crystal; space group; system; method; remark; result
monoclinic ZrO2; P21/c; yttrium atom occupying a zirconium lattice site neighboring hydrogen at an interstitial site, charge 0, atom: Zr with 7 O at 2.09 to 2.20 Å and 1 H at 2.36 Å, 2.4 Å from the defect; HSE06 ΔSCF on r2SCAN geometries; such values missed their lab check, which had only other elements; EB(Zr 3d) − EB(Zr 3d, perfect crystal) 0.17 eV
a-ZrO2/a-SiO2 stack; -; "Zr atom (bonded to 6 O at 1.94 to 2.32 Å; 3.5 Å from the defect's centre; 1.3 Å into the amorphous ZrO2 from the interface) at interstitial H (charge +1; 4.6 Å into the amorphous ZrO2 from the interface) in a stack"; HSE06 ΔSCF; "atoms' shifts narrowly missed their lab check; one small model of the interface"; Zr 3d BE shift vs. the same atom without the defect 0.25 eV
a-ZrO2/a-Al2O3 stack; -; "Zr atom (bonded to 6 O at 1.94 to 2.49 Å; 2.6 Å from the defect's centre; 0.5 Å into the amorphous ZrO2 from the interface) at an O vacancy (charge +2; 2.0 Å into the amorphous Al2O3 from the interface) in a stack"; PBEsol ΔSCF on HSE06 geometries; "atoms' shifts narrowly missed their lab check; one small model of the interface; includes a wider rearrangement of the stack"; "Zr 3d binding energy shift relative to the average inside the defect-free amorphous ZrO2 0.39 eV; initial-state (IS) core-level shift ΔEIS of Zr 3d, with the mean binding energy inside the defect-free amorphous ZrO2 taken as zero 0.21 eV; final-state shift ΔEFS(Zr 3d) vs. the mean line inside a-ZrO2 without the defect 0.18 eV"